Task: estimate the transition-state theory on optB88-vdW//r2SCAN+rVV10 (no better than guessing on published processes) result for the initial uptake of B2H6 with no inhibitor on Si(110), with one H on each top Si atom versus amorphous SiO2 with 4.1 OH per nm² (partial pressure of the precursor: 10 Pa) (remark: r2SCAN+rVV10 missed its lab check on sticking probabilities; first steps on ideal surfaces, not a film's selectivity; one patch of a glass that a learned potential made; the slab has a lower form; this approach missed its lab check on selectivity; uptake on H-terminated Si(110) may be too low).
Answer: log10 of the uptake rate on H-terminated Si(110) over that on SiO2 (400 °C) -6.8, log10 of the uptake rate on H-terminated Si(110) over that on SiO2 (500 °C) -5.8 and log10 of the uptake rate on H-terminated Si(110) over that on SiO2 (600 °C) -5.1